Computed values

CsFeO$_2$ (C2, #5) by r²SCAN+U => computed smallest direct band-gap energy E$_g$,dir 2.04 eV
AgI (silver monoiodide) (F$\bar{4}$3m, #216) by DFT-HSE06 => computed smallest direct band-gap energy E$_g$,dir 2.50 eV; vs observed: band gap = 2.8 eV (zincblende)
LiScO$_2$ (lithium scandium oxide) (Pnma, #62) by DFT-HSE06 => computed smallest direct band-gap energy E$_g$,dir 5.89 eV
Mg$_5$Ni$_2$O$_8$ (P$\bar{3}$m1, #164) by DFT-HSE06 => computed smallest direct band-gap energy E$_g$,dir 2.10 eV
Ag$_4$PaSb$_3$O$_{12}$ (R3m, #160) by DFT-r2SCAN => computed smallest direct band-gap energy E$_g$,dir 1.08 eV
K$_3$Mg$_2$Mn$_4$Zn$_6$P$_9$ (Cm, #8) by DFT-HSE06 => computed smallest direct band-gap energy E$_g$,dir 1.42 eV
Mg$_{10}$Mn$_9$FeGe$_{10}$O$_{40}$ (R$\bar{3}$m, #166) by r²SCAN+U => computed smallest direct band-gap energy E$_g$,dir 1.86 eV
CrRhO3 (R3c) by r²SCAN+U => computed smallest direct band-gap energy E$_g$,dir 1.70 eV
FeV$_2$O$_4$ (Fd$\bar{3}$m, #227) by HSE06+D3 => computed smallest direct band-gap energy E$_g$,dir 2.31 eV, volumetric mass density 5.01 g/cm3, ΔE vs. competing phases -58 meV atom⁻¹; vs observed: density = 4.89 g/cm³ (spinel, X-ray density)
BaTeO2(SO4) (P212121) by DFT-r2SCAN => computed smallest direct band-gap energy E$_g$,dir 4.40 eV
SiSeF8 (F-43m) by r²SCAN+rVV10 => computed smallest direct band-gap energy E$_g$,dir 3.90 eV
ScHf(CN$_2$)$_2$N (P3c1, #158) by r²SCAN+rVV10 => computed smallest direct band-gap energy E$_g$,dir 2.95 eV
Cs$_4$(CN)Br$_3$ (R3m, #160) by DFT-HSE06 => computed smallest direct band-gap energy E$_g$,dir 5.70 eV
FeF$_4$ (iron(IV) fluoride) (I4$_1$/amd, #141) by DFT-r2SCAN => computed smallest direct band-gap energy E$_g$,dir 2.40 eV
SrLa$_2$Al$_2$CrO$_9$ (I4/mmm, #139) by DFT-HSE06 => computed smallest direct band-gap energy E$_g$,dir 2.09 eV, volumetric mass density 6.26 g/cm3, ΔE vs. competing phases 28 meV atom⁻¹
MgOs2O6 (Pbcn) by DFT-HSE06 => computed smallest direct band-gap energy E$_g$,dir 1.85 eV
KYS$_2$ (I4$_1$/amd, #141) by DFT-HSE06 => computed smallest direct band-gap energy E$_g$,dir 3.01 eV
Mg2Be2ON2 (R-3m) by DFT-HSE06 => computed smallest direct band-gap energy E$_g$,dir 5.48 eV
AgTiNbO5 (P-1) by r²SCAN+rVV10 => computed smallest direct band-gap energy E$_g$,dir 2.32 eV
Ag$_2$(BF$_4$)F$_2$ (Pm, #6) by r²SCANh => computed smallest direct band-gap energy E$_g$,dir 1.06 eV, volumetric mass density 3.96 g/cm3
MgV$_2$(BO$_3$)$_2$ (Pnnm, #58) by r²SCAN+U => computed smallest direct band-gap energy E$_g$,dir 2.94 eV
AlF3 (Cmcm) by DFT-HSE06 => computed smallest direct band-gap energy E$_g$,dir 10.26 eV; vs observed: AlF3 (R-3c): band gap = 11.0 eV (approximate value)
TiIBr (P3m1, #156) by DFT-HSE06 => computed smallest direct band-gap energy E$_g$,dir 2.69 eV, computed E$_g$ (with SOC) 2.46 eV
La$_2$Co$_2$S$_5$ (Pbam, #55) by r²SCAN+rVV10 => computed smallest direct band-gap energy E$_g$,dir 0.57 eV